compound  system  theory  remark  product-state length of the newly formed Ru–N bond [Å]
amorphous Si₃N₄ functionalized with fluorine at 4.3 atoms/nm² and NH at 4.3 groups/nm²  reaction N-H* + RuCp2 → N-Ru(C5H5)* + CpH (RuCp2 = bis(cyclopentadienyl)ruthenium), 1.16 nm² periodic slab model  r2SCAN+rVV10  its edge-sharing tetrahedra may be unusually reactive; one patch of a glass that a learned potential made; the slab has a lower form  1.95